gas-phase dissociative ionization e⁻ + Zr(NEt2) → Zr⁺ + NEt2 + 2 e⁻ | B2GP-PLYP-D3(BJ)//ωB97X-D3(BJ) (remark: not checked against measurements; a ground state's spin is unsure; an atom's spin-orbit lowering may be too small) | thermochemical onset at 0 K: 10.03 eV
loss of O⁻ from TaO(OH)2 on gas-phase electron attachment to leave neutral Ta(OH)2 | PBE0-D3(BJ)//ωB97X-D3(BJ) (remark: not checked against measurements; a ground state's spin is unsure) | thermochemical onset at 0 K: 6.44 eV
the gas-phase ion-pair formation e⁻ + SiMe2(NiPr2) → SiMe2⁻ + NiPr2⁺ (rearranged) + e⁻ | B2GP-PLYP-D3(BJ)//ωB97X-D3(BJ) (remark: not checked against measurements) | thermochemical onset at 0 K: 7.49 eV
gas-phase ion-pair formation e⁻ + Ru(chd)(CO)3 → Ru(CO)3⁻ + chd⁺ + e⁻, chd: 1,3-cyclohexadiene | ωB97M-V//ωB97X-D3(BJ) (remark: not checked against measurements) | thermochemical onset at 0 K: 9.13 eV
the gas-phase dissociative electron attachment e⁻ + C2HCl3 → CCl2 + CHCl⁻, parent molecule: trichloroethylene | CCSD(T)//ωB97X-D3(BJ) (remark: not checked against measurements) | thermochemical onset at 0 K: 4.51 eV
EI fragmentation CO(OH)2 + e⁻ → [OH]⁺ + HOCO + 2e⁻ (gas phase), parent molecule: carbonic acid | r2SCAN-D4//ωB97X-D3(BJ) | thermochemical onset at 0 K: 17.63 eV
dissociative ionization of gaseous AlCl(SH) into Al(SH) + Cl⁺ + 2 e⁻ by electron impact | CCSD(T)//ωB97X-D3(BJ) (remark: not checked against measurements) | thermochemical onset at 0 K: 16.16 eV
formation of the Co(O)H⁺/H⁻ ion pair (cation rearranged) in electron collisions with free Co(O)H2 molecules | r2SCAN-D4//ωB97X-D3(BJ) (remark: not checked against measurements; a species has a lower, rearranged form; the neutral has a lower form) | thermochemical onset at 0 K: 8.24 eV